crystal & system & theory & remark & result \\
\hline
2H-MoS$_{2}$ (P63/mmc) containing 2.3×10²¹ cm⁻³ substitutional Re_Mo defects (12.5% of Mo sites) & layered bulk crystal, periodic neutral dopants, pristine r2SCAN+rVV10 cell, no SOC & HSE06 on r2SCAN+rVV10 geometries & not checked against measurements & ΔE of the lowest split CBM level (doped minus undoped) -0.264 eV; spectral weight of the lowest CBM-derived level 43 %; ΔE of the second-lowest split CBM level (doped minus undoped) -0.119 eV; spectral weight of the second-lowest level of the split conduction band edge 35 %; energy change from undoped to doped crystal for the third-lowest sublevel of the conduction band minimum -0.065 eV; spectral weight of the third-lowest level into which the conduction band edge splits 13 % \\
4H-SiC:P (P63mc, 1.56% of Si sites, [P] = 7.6×10²⁰ cm⁻³) & neutral impurity under periodic boundary conditions, cubic-like (k) site surrounded by 4 C, site-symmetry group 3m, cell held at the undoped r2SCAN lattice, without spin-orbit coupling & TASK on r2SCAN geometries & not checked against measurements; another form is close in energy, and other methods may prefer it & ΔE of the lowest split CBM level (doped minus undoped) -0.091 eV; spectral weight of the lowest CBM-derived level 33 %; ΔE of the second-lowest split CBM level (doped minus undoped) -0.042 eV; spectral weight of the second-lowest level of the split conduction band edge 64 % \\
Sb-substituted ZnO (P63mc, Zn-site dopant fraction 2.08%, dopant density 8.8×10²⁰ cm⁻³) & ordered neutral dopants, r2SCAN lattice parameters of the pristine host, site symmetry 3m, spin-orbit coupling neglected & TASK on r2SCAN geometries & not checked against measurements; another form is close in energy, and other methods may prefer it & ΔE of the lowest split CBM level (doped minus undoped) -1.824 eV; spectral weight of the lowest CBM-derived level 14 %; ΔE of the second-lowest split CBM level (doped minus undoped) 0.218 eV; spectral weight of the second-lowest level of the split conduction band edge 82 % \\
P-4m2 phase of Si$_{3}$Ge in which aluminum substitutes for 12.5% of the germanium atoms (1.5×10²¹ dopants per cm³) & ordered-alloy model without spin-orbit coupling, periodic arrangement of neutral dopant atoms, undoped bulk r2SCAN cell dimensions & HSE06 on r2SCAN geometries & not checked against measurements & ΔE of the lowest split CBM level (doped minus undoped) 0.105 eV; spectral weight of the lowest CBM-derived level 89 %; ΔE of the second-lowest split CBM level (doped minus undoped) 0.404 eV; spectral weight of the second-lowest level of the split conduction band edge 8 % \\
InP (space group F-43m) doped with C to 1.2×10²¹ cm⁻³ (6.25% substitution of In) & periodic array of neutral dopants, at the undoped r2SCAN+rVV10 lattice, site symmetry 3m, no spin-orbit coupling & HSE06 on r2SCAN geometries & not checked against measurements; another form is close in energy, and other methods may prefer it & change in energy on doping of the lowest minority-spin level arising from the splitting of the conduction band edge -0.369 eV; spectral weight of the lowest component of the split conduction band minimum in the minority-spin channel 61 %; energy of the second-lowest minority-spin CBM-derived level relative to the undoped CBM 0.121 eV; spectral weight of the 2nd-lowest sublevel of the split CB edge for minority spin 13 %; shift on doping of the third-lowest level into which the conduction band edge splits (minority spin) 1.315 eV; spectral weight of the third-lowest level into which the conduction band edge splits (minority spin) 11 % \\
Ge (Fd-3m) doped with 0.463 at.% substitutional Al (2.0×10²⁰ cm⁻³) & neutral dopants in a periodic supercell, undoped r2SCAN lattice parameters, without SOC, CBM taken at L & DFT (r2SCAN) & not checked against measurements & ΔE of the lowest split CBM level (doped minus undoped) 0.011 eV; spectral weight of the lowest CBM-derived level 75 %; ΔE of the second-lowest split CBM level (doped minus undoped) 0.055 eV; spectral weight of the second-lowest level of the split conduction band edge 24 % \\
InAs (space group F-43m) doped with C to 1.1×10²¹ cm⁻³ (6.25% substitution of In) & non-SOC calculation, ordered array of charge-neutral dopants, undoped r2SCAN+rVV10 cell parameters & HSE06 on r2SCAN geometries & not checked against measurements; its carriers are neither clearly free nor bound; the conduction band edge is ill-defined & ΔE of the lowest split CBM level (doped minus undoped) -0.669 eV; spectral weight of the lowest CBM-derived level 72 %; ΔE of the second-lowest split CBM level (doped minus undoped) 1.565 eV; spectral weight of the second-lowest level of the split conduction band edge 24 % \\
Ge (Fd-3m) doped with 0.781 at.% substitutional N (3.4×10²⁰ cm⁻³) & neutral dopants in a periodic supercell, undoped r2SCAN lattice parameters, without SOC, CBM taken at L & LAK on r2SCAN geometries & not checked against measurements & ΔE of the lowest split CBM level (doped minus undoped) -0.037 eV; spectral weight of the lowest CBM-derived level 69 %; ΔE of the second-lowest split CBM level (doped minus undoped) 0.033 eV; spectral weight of the second-lowest level of the split conduction band edge 12 % \\
2H-MoSe2 (P63/mmc) with Ta on 12.5% of the Mo sites (2.0×10²¹ cm⁻³) & bulk layered crystal, periodic array of neutral dopants, at the undoped r2SCAN+rVV10 lattice, no spin-orbit coupling & HSE06 on r2SCAN+rVV10 geometries & not checked against measurements & change in energy on doping of the lowest minority-spin level arising from the splitting of the conduction band edge 0.082 eV; spectral weight of the lowest component of the split conduction band minimum in the minority-spin channel 77 %; energy of the second-lowest minority-spin CBM-derived level relative to the undoped CBM 0.229 eV; spectral weight of the 2nd-lowest sublevel of the split CB edge for minority spin 15 % \\
4H-SiC:B (P63mc, 1.56% of C sites, [B] = 7.6×10²⁰ cm⁻³) & neutral impurity under periodic boundary conditions, cubic-like (k) site surrounded by 4 Si, site-symmetry group 3m, cell held at the undoped r2SCAN lattice, without spin-orbit coupling & HSE06 on r2SCAN geometries & not checked against measurements; another form is close in energy, and other methods may prefer it; its carriers are neither clearly free nor bound & change in energy on doping of the lowest minority-spin level arising from the splitting of the conduction band edge 0.019 eV; spectral weight of the lowest component of the split conduction band minimum in the minority-spin channel 65 %; energy of the second-lowest minority-spin CBM-derived level relative to the undoped CBM 0.092 eV; spectral weight of the 2nd-lowest sublevel of the split CB edge for minority spin 30 % \\
2H-MoS$_{2}$ (P63/mmc) containing 2.3×10²¹ cm⁻³ substitutional As_S defects (6.25% of S sites) & layered bulk crystal, periodic neutral dopants, pristine r2SCAN+rVV10 cell, no SOC & HSE06 on r2SCAN+rVV10 geometries & not checked against measurements & ΔE of the lowest split CBM level (doped minus undoped) 0.042 eV; spectral weight of the lowest CBM-derived level 80 %; ΔE of the second-lowest split CBM level (doped minus undoped) 0.093 eV; spectral weight of the second-lowest level of the split conduction band edge 14 % \\
Sb-substituted InGaZnO$_{4}$ (R3m, 11.1% of the Ga sublattice, 1.4×10²¹ cm⁻³) & crystalline, Ga and Zn in distinct layers, ordered neutral dopants, lattice constants fixed at pristine r2SCAN values, SOC neglected & DFT (r2SCAN) & not checked against measurements; the conduction band edge is ill-defined & ΔE of the lowest split CBM level (doped minus undoped) -0.708 eV; spectral weight of the lowest CBM-derived level 69 %; ΔE of the second-lowest split CBM level (doped minus undoped) 0.961 eV; spectral weight of the second-lowest level of the split conduction band edge 30 % \\